Calculated properties

La2NiPtO6 (C2/m), spins up-up-down
functional: HSE06
remark: doubtful: the k-mesh, or the interpolation on it, may be too coarse
energy relative to the FM-initialized state: -6.581 meV per Ni atom